Task: estimate the GGA-PBEsol result for LiHTe [Ama2].
Answer: harmonic mean of the directional hole effective masses 0.566 mₑ

Task: estimate the SevenNet-l3i5 (machine-learned potential) result for InPO2 [R-3m] (remark: doubtful: it relaxed to a cell whose proportions differ from the given one's by over 8%).
Answer: softest optical mode frequency at q = 0 (negative if unstable) -108.6 cm-1

Q: What does r²SCAN give for MnV2 [I4/mmm] (-1.5% biaxial strain in (110), no Poisson relaxation)?
A: The softest optical mode frequency at q = 0 (negative if unstable) is 240.0 cm-1.

Q: What does r2SCAN0 give for VCdBr4 [C2/m]?
A: The maximum local spin moment is 2.737 μB.

Task: estimate the BEEF-vdW result for BaLa2Pt [R3m].
Answer: computed electronic band gap 0.00 eV

Q: What does GGA-PBEsol give for Pd2AuZn3 [P4/mmm] (+1% biaxial strain in the (001) plane)?
A: The softest optical mode frequency at q = 0 (negative if unstable) is 63.22 cm-1.

Task: estimate the r²SCAN result for BaCuSb [P-6m2].
Answer: elastic tensor component C44 26.63 GPa, ν (Hill average) 0.235, aggregate compressional wave velocity VP 3.855 km/s, polycrystalline transverse sound velocity 2.269 km/s and Debye temperature ΘD from the average sound velocity 243.1 K

Task: estimate the HISS result for Sc2Sn [I4/mmm].
Answer: softest optical mode frequency at q = 0 (negative if unstable) 138.6 cm-1

Task: estimate the r²SCAN result for BiK2SSe3Y [Pm].
Answer: harmonic mean of the directional hole effective masses 0.982 mₑ, maximum zone-centre phonon frequency ω_max of the modelled cell 232.6 cm-1 and energy relative to the composition-weighted average of K2YBiS4 and K2YBiSe4 in their P2/m forms 1.248 meV atom⁻¹

Task: estimate the HSE12 result for CaGa3Mg [I-4m2] (lattice fixed to that of CaZnGa3).
Answer: near-Fermi-level density of states (DOS, window half-width ≈ 0.2 eV) 0.180 states/eV per atom

Task: estimate the r2SCAN+rVV10 result for Nb2S6Sn [P-3m1].
Answer: crystal density 4.433 g/cm^3, mean nearest-neighbour distance 2.506 Å, lattice constant a 3.479 Å, unit cell dimension c 17.76 Å and average nearest-neighbor distance at the 6-coordinate Nb site 2.496 Å

Q: What does MACE-MPA-0 (machine-learned potential) give for GaY2 [I4/mcm]?
A: The softest optical mode frequency at q = 0 (negative if unstable) is 43.30 cm-1.

Q: What does MS-B86bl give for MoSi2 [P4/mmm]?
A: The near-Fermi-level density of states (DOS, window half-width ≈ 0.2 eV) is 0.609 states/eV per atom.

Task: estimate the GGA-PBEsol result for BTeTi2 [R-3m] (remark: without LO-TO splitting).
Answer: maximum zone-center phonon frequency (no LO-TO splitting) 555 cm-1

Task: estimate the GGA-PBEsol result for hexagonal Li3P [P63/mmc].
Answer: Hill shear modulus 35.93 GPa, Young's modulus (Voigt–Reuss–Hill average) 83.74 GPa, elastic tensor component C11 103.6 GPa, elastic tensor component C12 22.58 GPa and elastic tensor component C13 3.87 GPa

Task: estimate the LDA result for Al2PSb [I-42d].
Answer: average volume per atom 23.8 Å^3/atom

Task: estimate the r²SCAN result for Ag2NSr4 [I4/mmm].
Answer: phonon contribution to the basal-plane electrical resistivity at 300 K 28.08 μΩ-cm, phonon-limited resistivity along the c axis at 300 K 41.13 μΩ-cm, λe-ph 0.200 and electron MFP at 300 K 11.93 nm

Q: What does HSE give for BaBi2Sr2 [P-3m1] (remark: without LO-TO splitting)?
A: The maximum zone-center phonon frequency (no LO-TO splitting) is 121 cm-1.

Q: What does PET-OMAD-S+D3(BJ) (machine-learned potential) give for Cs3Pd2RbSe2Te2 [P1]?
A: The Hill shear modulus is 10.39 GPa, the Young's modulus (Voigt–Reuss–Hill average) is 27.83 GPa, the maximum zone-centre phonon frequency ω_max of the modelled cell is 226.1 cm-1, the energy relative to the composition-weighted average of Cs3RbPd2Te4 and Cs3RbPd2Se4 in their C2 forms is 12.57 meV atom⁻¹, the ν (Hill average) is 0.340 and the aggregate compressional wave velocity VP is 2.696 km/s.

Q: What does GGA-PBEsol give for 3C-CSi [F-43m] (biaxially strained by +0.5% in the (111) plane)?
A: The softest optical mode frequency at q = 0 (negative if unstable) is 779.0 cm-1.

Task: estimate the r²SCAN result for B2CdO4 [Cccm] (ε_[100] = +1.6%, uniaxial).
Answer: distance from boron to the furthest atom in its first coordination sphere 1.508 Å and mean transverse normal strain -0.260 %

Task: estimate the HSE result for Rh3Zn [P63/mmc] (lattice fixed to that of Cu3Zn).
Answer: near-Fermi-level density of states (DOS, window half-width ≈ 0.2 eV) 0.535 states/eV per atom

Q: What does GGA-PBEsol give for Mn3TiV2 [P4/mmm]?
A: The average volume per atom is 11.8 Å^3/atom.

Task: estimate the GGA-PBEsol result for NiRu [P-3m1].
Answer: electrical resistivity at 300 K 13.4 μΩ-cm